Calculated properties

r2SCAN meta-GGA run on SrB2PtO6 [R-3], +3% biaxial (11-20) strain at constant perpendicular cell length (remark: without LO-TO splitting) finished: top zone-centre optical mode = 1241 1/cm
r2SCAN50 run on SnCa4N4 [P-1] finished: calculated band gap = 4.71 eV
HSE06+D3(BJ) run on VNIF3 [P-1] (remark: doubtful) finished: directional harmonic mean hole mass ⟨1/m_h*⟩⁻¹ = 2.858 m_e
SevenNet-0 (machine-learned potential) run on Ga2CuLiSe3S [P1] finished: v_t (polycrystal) = 2.043 km s⁻¹, Debye temperature from elastic constants = 242.1 K
DFT (PBEsol) run on AgPdAl2 [Fm-3m] finished: atomic volume = 14.9 Å^3/atom
r2SCAN meta-GGA run on In6P3BiSb2 [P3m1] finished: enthalpy of formation = -0.21 eV per atom
r2SCAN meta-GGA run on BiCoTe [Pmn21] finished: softest optical mode frequency at q = 0 (negative if unstable) = 82.83 1/cm
r2SCAN meta-GGA run on Rb4HClBr2 [P2/m] finished: enthalpy of formation = -1.65 eV per atom